DFT results

## interstitial B near the a-Al<sub>2</sub>O<sub>3</sub>/a-InGaZn<sub>4</sub>O<sub>7</sub> interface, 1.2 Å into the amorphous InGaZn4O7 from interface 1, bonded to 3 O at charge +3, bonded to 3 O at charge +1, Fermi level at the VBM of amorphous InGaZn4O7, against α-rhombohedral B
HISS results
remark: one site in one model; not converged with the cell's size; its depth differs with its charge; not checked against measurements
formation energy (charge +3): -10.94 eV
formation energy (charge +2): -5.30 eV

## OH adsorbed on Si-terminated Mo3Si(110) precovered with 17.7 O per nm², 1.35 nm² cell
RPBE//rev-vdW-DF2 results
remark: the same calculation in rev-vdW-DF2 missed its lab check on clean surfaces; the surface itself rearranges; the layer rearranges into a lower form than its reference; the layer has a lower arrangement that the search missed; may include a further rebuilding of the surface
formation energy (against H2O(g) and H2(g)): -2.35 eV
change in adsorption energy from the clean surface (positive if weaker): -1.82 eV

## Ti(CH3)Cp2 adsorbed on Si/Ti-terminated Ti5Si3(0001)
optB88-vdW//rev-vdW-DF2 results
remark: the same calculation in rev-vdW-DF2 missed its lab check; the program warned about an electronic state; an adsorbate's ring lies on the surface, and has nearly left its metal; some starts fell apart, so it may be short-lived
formation energy (against Ti(s), CH4(g) and H2(g)): 7.37 eV

## a Ge vacancy near the interface of Al2O3 on Ge(001), 4.7 Å into the Ge from interface 1, the upper (001) face of Ge against Al2O3, at a site bonded to 4 Ge, Fermi level at the VBM of Ge, against Ge
HISS results
remark: one site in one model; not converged with the cell's size; not checked against measurements
formation energy (charge +1): 3.72 eV
formation energy (charge 0): 3.63 eV
formation energy (charge -1): 3.85 eV
formation energy (charge -2): 3.87 eV
formation energy (charge -3): 4.58 eV

## CH3N(CH3)CH2CH2NCH3 adsorbed on Al-terminated NiAl(100)
RPBE//rev-vdW-DF2 results
remark: the same calculation in rev-vdW-DF2 missed its lab check
formation energy (against CH4(g), NH3(g) and H2(g)): 5.30 eV

## O vacancy in amorphous In–Ti–O with a cation ratio In:Ti of 5:1, O environment 3In + 1Ti, 4-site mean, E<sub>F</sub> at the conduction band edge, with respect to ½O<sub>2</sub>
hybrid DFT (HSE06) results
remark: a learned potential made the glass; not checked against measurements; single trapped electrons weren't searched, and may be lower in hybrids; some of its traps are shallow in r2SCAN, and may ionise in a larger cell
formation energy (charge 0): 3.77 eV

## interfacial Si vacancy (V_Si) at SiO<sub>2</sub>/Si(001), model 3, in Si, 3.4 Å from interface 1, site coordinated by 4 Si, E<sub>F</sub> at the Si VBM, chemical potential referenced to Si
DFT (r2SCAN) results
remark: one site in one model; includes a wider rearrangement of the stack; not checked against measurements
formation energy (charge -1): 4.09 eV
formation energy (charge -2): 5.13 eV

## oxygen vacancy, low-density amorphous InGaZnO<sub>4</sub>, 5.24 g/cc, O environment 1In + 2Ga, 3-site mean, E<sub>F</sub> at the conduction band edge, with respect to ½O<sub>2</sub>
hybrid DFT (HSE06) results
remark: a learned potential made the glass; not checked against measurements
formation energy (charge +2): 3.30 eV

## interstitial H near the SiO<sub>2</sub>/Si<sub>0.5</sub>Ge<sub>0.5</sub>(001) interface, with Si<sub>0.5</sub>Ge<sub>0.5</sub> strained to match Si, 8.6 Å into the Si0.5Ge0.5 from interface 1, bonded to 1 Ge + 1 Si at charge +1, bonded to 1 Si at charge -1, Fermi level at the VBM of Si0.5Ge0.5, against H2 molecules
hybrid DFT (HSE06) results
remark: one site in one model; not checked against measurements
formation energy (charge -1): 1.81 eV

## SiH<sub>2</sub>CH<sub>3</sub> on CH<sub>3</sub>-covered, Si-terminated NbSi<sub>2</sub>(10-12) (CH<sub>3</sub> coverage 7.8 nm⁻²), simulation cell of 1.53 nm² in the surface plane
rev-vdW-DF2 results
remark: this method missed its lab check on clean surfaces; the surface itself rearranges; the layer rearranges into a higher form than its reference, and a lower one may exist; an adsorbed state may be short-lived; may include a further rebuilding of the surface
formation energy (against CH4(g), SiH4(g) and H2(g)): 0.22 eV
change in adsorption energy from the clean surface (positive if weaker): 1.07 eV

## SiHCl/Rh(100)
rev-vdW-DF2 results
remark: this method missed its lab check
formation energy (against SiH4(g), HCl(g) and H2(g)): -2.86 eV

## Al vacancy near the interface of pseudomorphic Al<sub>0.25</sub>Ga<sub>0.75</sub>N on GaN(0001), 1.6 Å into the Al0.25Ga0.75N from interface 1, the Ga face, (0001), of GaN against Al0.25Ga0.75N, at a site bonded to 4 N, Fermi level at the VBM of GaN, against fcc Al
hybrid DFT (HSE06) results
remark: one site in one model; a broken-symmetry spin state; a hybrid's energy for a metal is a doubtful reference; not checked against measurements
formation energy (charge +1): 8.97 eV

## Al vacancy close to the SiO<sub>2</sub>/Al<sub>0.25</sub>Ga<sub>0.75</sub>N interface for the two polar orientations of Al<sub>0.25</sub>Ga<sub>0.75</sub>N, 5.8 Å into the Al0.25Ga0.75N from interface 1, the metal face, (0001), of Al0.25Ga0.75N against SiO2, at a site bonded to 4 N, Fermi level at the VBM of Al0.25Ga0.75N, against fcc Al
DFT (r2SCAN) results
remark: one site in one model; the defect moves or rebonds away from this site; not converged with the cell's size; an unsure charge correction; not checked against measurements
formation energy (charge +4): 8.12 eV
formation energy (charge +3): 7.94 eV

## interstitial H close to the interface of Al<sub>2</sub>O<sub>3</sub> on the In-terminated (001) surface of InAs, 1.0 Å into the InAs from interface 2, the lower cation-terminated (001) face of InAs against Al2O3, bonded to 1 O at charge +1, bonded to 1 In at charge -1, Fermi level at the VBM of InAs, against H2 molecules
HISS results
remark: one site in one model; not converged with the cell's size; not checked against measurements
formation energy (charge +1): -1.54 eV

## CH3CHCH adsorbed on Si-terminated CoSi2(111) precovered with 16.1 Si per nm², 1.12 nm² cell
optB88-vdW//rev-vdW-DF2 results
remark: the same calculation in rev-vdW-DF2 missed its lab check on clean surfaces
formation energy (against CH4(g) and H2(g)): 2.22 eV
change in adsorption energy from the clean surface (positive if weaker): -0.02 eV

## CH3N(CH3)CH2CH2NCH adsorbed on Al-terminated Ni2Al3(10-11)
RPBE//rev-vdW-DF2 results
remark: the same calculation in rev-vdW-DF2 missed its lab check
formation energy (against CH4(g), NH3(g) and H2(g)): 5.81 eV

## CN* on Al/Ir-terminated IrAl(110) precovered with 15.6 Al*/nm², simulation cell of 1.02 nm² in the surface plane
RPBE//rev-vdW-DF2 results
remark: the same calculation in rev-vdW-DF2 missed its lab check on clean surfaces; the surface itself rearranges
formation energy (against CH4(g), NH3(g) and H2(g)): 2.69 eV
change in adsorption energy from the clean surface (positive if weaker): 0.06 eV

## O-vacancy defect near the interface of an amorphous La<sub>2</sub>O<sub>3</sub> film on amorphous SiO<sub>2</sub>, d = 4.4 Å from interface 1 into a-SiO<sub>2</sub>, local coordination 2 × Si, E<sub>F</sub> = E<sub>V</sub> (a-La<sub>2</sub>O<sub>3</sub>), μ ref. O<sub>2</sub> molecule
DFT (r2SCAN) results
remark: one site in one model; not checked against measurements
formation energy (charge 0): 5.65 eV

## SiH<sub>3</sub>SiH<sub>2</sub> adsorbate on Co/Si-terminated CoSi(100) with a preadsorbed iPr-dad density of 0.6 nm⁻², 1.56 nm² cell, iPr-dad: 1,4-diisopropyl-1,4-diazabutadiene
r2SCAN+rVV10//rev-vdW-DF2 results
remark: the same calculation in rev-vdW-DF2 missed its lab check on clean surfaces; the slab's lower magnetic state isn't used
formation energy (against SiH4(g) and H2(g)): -2.98 eV

## an interstitial O2 molecule in amorphous In-Ga-Zn oxide (In:Ga:Zn = 5:1:6), at a site beside a void where it rests at charge 0 as a triplet O2 molecule, with O bonded to no metal, and O bonded to Zn at 2.32 Å, Fermi level at the conduction band minimum, against O2 gas
DFT (r2SCAN) results
remark: a learned potential made the glass; not checked against measurements, and a related check on crystals missed; without dispersion; one site in one model
formation energy (charge -1): 0.38 eV

## interstitial F near the a-HfO<sub>2</sub>/a-In<sub>3</sub>GaZn<sub>2</sub>O<sub>8</sub> interface, 0.6 Å into the amorphous HfO2 from interface 2, bonded to 1 Hf at charge +1, bonded to 2 Hf at charge -1, Fermi level at the VBM of amorphous In3GaZn2O8, against F2 molecules
DFT (r2SCAN) results
remark: one site in one model; includes a wider rearrangement of the stack; not converged with the cell's size; not checked against measurements
formation energy (charge 0): -1.40 eV
formation energy (charge -1): -0.99 eV

## silicon vacancy close to the Si(001)/Al<sub>2</sub>O<sub>3</sub> interface, 3.0 Å into the Si from interface 2, the lower (001) face of Si against Al2O3, at a site bonded to 4 Si, Fermi level at the VBM of Si, against Si
hybrid DFT (HSE06) results
remark: one site in one model; includes a wider rearrangement of the stack; not converged with the cell's size; an unsure charge correction; not checked against measurements
formation energy (charge -4): 8.15 eV

## CCCHCC adsorbed on Al/Cu-terminated θ-CuAl2(101)
r2SCAN+rVV10//rev-vdW-DF2 results
remark: the same calculation in rev-vdW-DF2 missed its lab check
formation energy (against CH4(g) and H2(g)): 9.31 eV

## adsorbed H atom on N-precovered Ir(111), N precoverage 5.8 × 10¹⁴ cm⁻², simulation cell of 1.03 nm² in the surface plane
r2SCAN+rVV10//rev-vdW-DF2 results
remark: the same calculation in rev-vdW-DF2 missed its lab check on clean surfaces
formation energy (against H2(g)): -0.59 eV
change in adsorption energy from the clean surface (positive if weaker): 0.03 eV